* interstitial-type O defect near the interface of a monoclinic HfO2(001) layer on non-crystalline SiO2, 0.3 Å into the monoclinic HfO2 from interface 2, bonded to 2 Si at charge +2, bonded to 2 Si at charge -2: hybrid DFT (HSE06) (remark: one site in one model; a metastable level; the defect moves or rebonds away from this site; this method missed its lab check) E(-1/-2) − E_V, with E_V of amorphous SiO2 2.76 eV, (-1/-2) charge transition level below the CBM of amorphous SiO2 4.71 eV
* a Ge dangling bond (backed by three Ge) near the interface of SiO2 on Ge(001), 0.7 Å into the Ge from interface 1: hybrid DFT (HSE06) (remark: one site in one model; one charge is only metastable; this method failed its lab check on Si and SiC) E(0/-1) − E_V, with E_V of amorphous SiO2 3.34 eV, (0/-1) charge transition level below the CBM of amorphous SiO2 4.13 eV
* an O vacancy near the interface of SiO2 on Si3N4 (model 2), 3.2 Å into the amorphous SiO2 from interface 1, at a site bonded to 2 Si: hybrid DFT (HSE06) (remark: one site in one model; this method missed its lab check) E(0/-1) − E_V, with E_V of amorphous SiO2 6.73 eV, (0/-1) charge transition level below the CBM of amorphous SiO2 0.74 eV
* interstitial C near the interface of SiO2 on 4H-SiC(1-100), 1.0 Å into the amorphous SiO2 from interface 1, bonded to 1 C + 1 O at charge +2, bonded to 1 O at charge -2: hybrid DFT (HSE06) (remark: one site in one model; one charge is only metastable; includes a wider rearrangement of the stack; its rebonding leaves an atom further out short of a bond; this method missed its lab check) E(-1/-2) − E_V, with E_V of amorphous SiO2 5.64 eV, (-1/-2) charge transition level below the CBM of amorphous SiO2 1.83 eV